Computed values

Mo_Hf in monoclinic HfO2 [P21/c] (net magnetization 2 μB (q = -2), 1 μB (q = -3)) was studied in DD-r²SCAN (remark: one charge is never the lowest (negative U); the host also self-traps holes; such values missed their lab check), where its Eem^vert (h⁺ capture, initial q = -3) equals 4.82 eV.
A H_i-Pt_Si pair in diamond cubic Si (net magnetization 0 μB (q = +1), 1 μB (q = 0)) was studied in DD-r²SCAN (remark: such values missed their lab check), where its vertical emission energy for radiative electron capture at charge state +1 equals 0.68 eV, its E_abs for electron photoemission to the conduction band from q = 0 (vertical) equals 0.97 eV, its Eem^vert (h⁺ capture, initial q = 0) equals 0.18 eV and its vertical optical ionization energy, hole to the valence band, initial charge state +1 equals 0.47 eV.
Within HISS, Ni on Si's site in 4H-SiC [P63mc] (on the hexagonal site of Si, net spin 3 μB at charge -1 and 2 μB at charge -2) (remark: such values missed their lab check) is found to have a vertical emission energy for radiative electron capture at charge state -1 of 0.98 eV, an E_abs for electron photoemission to the conduction band from q = -2 (vertical) of 1.66 eV, an Eem^vert (h⁺ capture, initial q = -2) of 2.02 eV and a vertical optical ionization energy, hole to the valence band, initial charge state -1 of 2.70 eV.
Within HSE, Os_Zr in monoclinic O2Zr [P21/c] (spin magnetic moments of 1 and 0 μB in charge states -3 and -4, respectively, metastable in charge state -4) (remark: one charge is never the lowest (negative U); it has rearranged away from the named sites; the host also self-traps holes; such energies were too low in their lab check) is found to have an Eem^vert (h⁺ capture, initial q = -4) of 4.36 eV.
Al_Si in quartz (O2Si) [P3221] (net magnetization 1 μB (q = 0), 0 μB (q = -1)) was studied in HSE (remark: such energies were too low in their lab check), where its vertical emission energy for radiative electron capture at charge state 0 equals 5.18 eV, its E_abs for electron photoemission to the conduction band from q = -1 (vertical) equals 7.25 eV, its Eem^vert (h⁺ capture, initial q = -1) equals 0.57 eV and its vertical optical ionization energy, hole to the valence band, initial charge state 0 equals 2.64 eV.
Within DD-r²SCAN, P on Al's site in α-Al2O3 [R-3c] (net spin 1 μB at charge +1 and 0 μB at charge 0) (remark: one charge is never the lowest (negative U); such values missed their lab check) is found to have a vertical emission energy for radiative electron capture at charge state +1 of 2.62 eV, an E_abs for electron photoemission to the conduction band from q = 0 (vertical) of 6.41 eV, an Eem^vert (h⁺ capture, initial q = 0) of 3.74 eV and a vertical optical ionization energy, hole to the valence band, initial charge state +1 of 7.53 eV.
Nb_Si in beta-N4Si3 (net magnetization 1 μB (q = 0), 2 μB (q = -1)) was studied in HISS (remark: such values missed their lab check), where its vertical emission energy for radiative electron capture at charge state 0 equals 1.41 eV, its E_abs for electron photoemission to the conduction band from q = -1 (vertical) equals 3.16 eV, its Eem^vert (h⁺ capture, initial q = -1) equals 3.47 eV and its vertical optical ionization energy, hole to the valence band, initial charge state 0 equals 5.22 eV.
N on O's site in β-Ga2O3 [C2/m] (on the O site with 3 Ga neighbours at a mean 1.87 Å, net spin 1 μB at charge 0 and 0 μB at charge -1, in a metastable form at charge -1) was studied in r²SCAN (remark: the host also self-traps holes; such energies were too low in their lab check), where its Eem^vert (h⁺ capture, initial q = -1) equals 1.15 eV.
Within HSE, a V_Al-Be_Al pair in w-AlN (net magnetization 1 μB (q = -1), 0 μB (q = -2)) (remark: the spin is unsure; may be a broken-symmetry spin state; the pair isn't bound at some charges; such energies were too low in their lab check) is found to have a vertical emission energy for radiative electron capture at charge state -1 of 2.69 eV, an E_abs for electron photoemission to the conduction band from q = -2 (vertical) of 3.95 eV, an Eem^vert (h⁺ capture, initial q = -2) of 1.64 eV and a vertical optical ionization energy, hole to the valence band, initial charge state -1 of 2.90 eV.
W_i in hexagonal GaN (spin magnetic moments of 0 and 1 μB in charge states +4 and +3, respectively, metastable in charge state +3) was studied in r²SCAN (remark: such energies were too low in their lab check), where its vertical emission energy for radiative electron capture at charge state +4 equals 0.73 eV and its vertical optical ionization energy, hole to the valence band, initial charge state +4 equals 1.64 eV.